Simulation summary

VSc₃O₄Br₄ in Fmm2, #42, at 6 gigapascals
functional: CHGNet 0.3.0+D3(BJ) (machine-learned potential)
remark: without LO-TO splitting
highest zone-center phonon frequency: 638 cm⁻¹

AlNaRb₂F₆ in P-3m1, #164
functional: SevenNet-l3i5 (machine-learned potential)
formation energy: -3.17 eV per atom

Pb₃MgS₂Se₂ in R-3m, #166
functional: BEEF-vdW
calculated smallest direct gap: 0.792 eV

RuS₂ in Pnnm, #58
functional: PBEsol+DMFT
largest lasting moment of a d shell in the paramagnet: 0.016 μB
largest instantaneous moment of a d shell: 1.293 μB

Co₂ZrCa in P4/mmm, #123
functional: rSCAN
remark: doubtful
density of states within about 0.2 eV of the Fermi level: 0.651 states/eV per atom
mean Fermi velocity: 3.731 10⁵ m/s

HgB₂Si₈N₈ in P-3m1, #164
functional: rVV10
density of states within about 0.4 eV of the Fermi level: 0.462 states/eV per atom
highest zone-centre vibration of the computed cell: 1147 cm⁻¹

GaAu₂Sb in R3m, #160
functional: HISS+SOC
density of states within about 0.2 eV of the Fermi level: 0.290 states/eV per atom
mean Fermi velocity: 11.99 10⁵ m/s

AgMgCl₃ in P-31m, #162, biaxially strained by -1.2% in the (11-20) plane
functional: GGA-PBEsol
static dielectric constant: 7.3

ordered Mg₀.₂Zn₀.₈S₀.₆Te₀.₄ in Imm2, #44, under uniaxial strain of -2% in the [100] direction
functional: r²SCAN
energy relative to the unstrained cell: 2.369 meV/atom
uniaxial stress, positive in tension: -1.625 GPa

Zn₂AgZr in Fm-3m, #225
functional: rSCAN
volume: 16.6 Å³ per atom

AgNbHf₂ in P4/mmm, #123
functional: r2SCAN+rVV10
density of states within about 0.2 eV of the Fermi level: 0.960 states/eV per atom
mean Fermi velocity: 3.947 10⁵ m/s

InScGaN₃ in Imm2, #44
functional: HSE
calculated band gap: 2.37 eV

L12 PdPt₃
functional: BEEF-vdW
lowest optical phonon at the zone centre (negative if imaginary): 114.3 cm⁻¹

ZrBa₂Li₂SeS₄ in C2/m, #12
functional: r²SCAN
remark: doubtful
hole mass (harmonic mean over directions): 1.013 m_e

SrOBr in C2/m, #12
functional: LDA
remark: without LO-TO splitting
highest zone-center phonon frequency: 891 cm⁻¹

ordered Ba₀.₂₅Sr₀.₇₅NiSi in I4mm, #107, at 1 gigapascals
functional: r2SCAN+SOC
density of states within about 0.4 eV of the Fermi level: 0.638 states/eV per atom